Calculated properties

Task: estimate the r2SCAN result for Zr<sub>6</sub>MoAg in C2/m.
Answer: N(E) within ~0.4 eV of E<sub>F</sub> 1.025 states/eV per atom

Q: What does HSEsol give for monoclinic Ag<sub>3</sub>Ba<sub>2</sub>O<sub>6</sub>Sr in C2/m?
A: The calculated E<sub>g</sub> is 0.00 eV.

Q: What does PET-OMat-S (machine-learned potential) give for a neutral Y vacancy in YZrPSe in R3m (28-atom cell, from the pure elements)?
A: The E<sub>f</sub> is 2.82 eV.

Task: estimate the r2SCAN+D3(BJ)-ATM result for Zn at the Pt position (Zn<sub>Pt</sub>) (next to 6 Te) in monoclinic Pt<sub>2</sub>Te<sub>3</sub> in C2/m (1 in every 12 substituted) (remark: doubtful: it includes the strain energy of another functional's geometry).
Answer: substitution energy 1.08 eV

Q: What does PBEsol give for monoclinic Ag<sub>4</sub>Cu(001) surface in C2/m (film thickness 11.4 Å)?
A: The N(E) within ~0.2 eV of E<sub>F</sub> is 0.301 states/eV per atom.

Task: estimate the PET-OMAD-S (machine-learned potential) result for orthorhombic Ag<sub>3</sub>AuPd<sub>4</sub>Zn<sub>2</sub> in Amm2.
Answer: formation energy from the elements -0.30 eV atom⁻¹

Task: estimate the r2SCAN result for tetragonal CuNi<sub>2</sub>W in P4/mmm.
Answer: N(E) within ~0.2 eV of E<sub>F</sub> 0.519 states/eV per atom and mean carrier speed at the Fermi energy 4.571 10⁵ m/s

Q: What does PBEsol give for the (11-20) surface of La2AuZnSi2 in P-6m2 (8.5 Å film)?
A: The N(E) within ~0.2 eV of E<sub>F</sub> is 0.745 states/eV per atom.

Task: estimate the PBEsol result for monoclinic GaN<sub>4</sub>Sc<sub>3</sub> in C2/c.
Answer: cell volume per atom 10.8 Å^3/atom

Q: What does sX-LDA give for BeHgZnTe<sub>3</sub> in Imm2?
A: The calculated direct band gap is 1.421 eV.

Task: estimate the HISS result for monoclinic Fe<sub>2</sub>Pd<sub>5</sub>Pt<sub>2</sub>(100) surface in C2/m (film thickness 8.2 Å).
Answer: calculated E<sub>g</sub> 0.00 eV

Q: What does HSE06 give for trigonal AtBrGe in P3m1?
A: The calculated largest E<sub>g</sub> near the Fermi energy is 2.366 eV and the calculated HOMO-LUMO gap is 2.366 eV.

Q: What does HSEsol give for triclinic GaSeTe in P1?
A: The conduction-band effective mass is 0.25 m_e.

Task: estimate the HSE06 result for a (110) surface slab of AuMgPdY (thickness ≈ 12 Å, Cu substituted for the outermost Au).
Answer: workfunction 3.23 eV

Q: What does HSE06 give for Au at the Pb position (Au<sub>Pb</sub>) (site 1 of 2) in rhombohedral NbO<sub>6</sub>Pb<sub>2</sub>Zr in R3m (1 in every 8 substituted)?
A: The N(E) within ~0.4 eV of E<sub>F</sub> is 0.191 states/eV per atom.

Q: What does r2SCAN give for a neutral Au-site vacancy (V<sub>Au</sub>) in hexagonal AuSiSr in P6<sub>3</sub>/mmc (24-atom supercell)?
A: The N(E) within ~0.4 eV of E<sub>F</sub> is 0.592 states/eV per atom.